| crystal | symmetry | system | method | remark | result |
|---|---|---|---|---|---|
| InGa$_6$P$_3$As$_4$ | P1 | - | PBEsol | - | theoretical widest DOS gap near the Fermi level E$_F$ 0.651 eV; theoretical energy of the lowest unoccupied state relative to the highest occupied state 0.651 eV |
| rhombohedral LaGaO$_3$ | - | Nd atom occupying a La lattice site (Nd$_{La}$), 12.5% Nd-doped | DD-RSH-CAM | - | theoretical energy of the lowest unoccupied state relative to the highest occupied state 6.841 eV; total magnetization of the cell 3 μ_B; max. atomic spin moment m$_s$ 2.928 μ_B |
| VNi(001) | P4/nmm | 10.8 Å thick film | WC | doubtful: it includes the strain energy of another functional's geometry | specific surface energy 3.54 J m-2 |
| CdSb2O6 | P-31m | Mo substituting for Sb, 1 in 6 | revTPSS | - | total magnetization of the cell 0.926 μ_B; max. atomic spin moment m$_s$ 0.688 μ_B |
| Zr$_2$Ni$_4$ZnAl | P$\bar{3}$m1 | - | r2SCAN | - | formation energy -0.53 eV/atom |
| CaAu$_2$GaAl(100) | I$\bar{4}$m2 | 8.3 Å thick film | AM05 | - | work function Φ 3.61 eV |
| Mg$_3$Cd$_3$Se$_2$Te$_4$ | P3m1 | vanadium atom occupying a Cd lattice site (site 1 of 3), sublattice concentration 1/9 | PBEsol | - | substitution energy 1.44 eV |
| Co$_2$NiAg | P4mm | - | MACE-MPA-0 (machine-learned potential) | - | softest optical mode frequency at q = 0 (negative if unstable) 88.57 1/cm |
| Sr2AuCu | P21/m | - | SOGGA | - | theoretical energy band gap 0.00 eV |
| ScPdIn$_2$(001) | Cmcm | 7.3 Å thick film | HSE06 | - | theoretical energy band gap 0.00 eV |
| InAl$_5$P$_5$Sb | Cm | As atom occupying a P lattice site (As$_{P}$) (site 2 of 5), sublattice concentration 1/15 | LDA | - | theoretical widest DOS gap near the Fermi level E$_F$ 0.737 eV; theoretical energy of the lowest unoccupied state relative to the highest occupied state 0.737 eV |
| VMo$_5$ | Cmmm | - | PBEsol | - | mean atomic volume 14.9 Å^3/atom |
| rutile MgF2 | P42/mnm | (110) surface, 13.1 Å film | r2SCAN | - | specific surface energy 0.77 J m-2 |
| FeSi-type CoSi | - | Be atom occupying a Co lattice site (Be$_{Co}$), sublattice concentration 1/16 | vdW-DF2 | - | substitution energy 1.69 eV |
| WAl$_5$ | P6$_3$22 | Na atom occupying a W lattice site (Na$_{W}$), sublattice concentration 1/8 | HSE12s | - | electronic density of states near the Fermi level (within about 0.4 eV) 0.206 states/eV per atom |
| Co$_4$Ni(001) | Immm | 18.3 Å thick film | LDA (VWN) | - | electronic density of states near the Fermi level (within about 0.2 eV) 1.187 states/eV per atom; spin polarization around the Fermi energy -72.44 %; max. atomic spin moment m$_s$ 1.801 μ_B |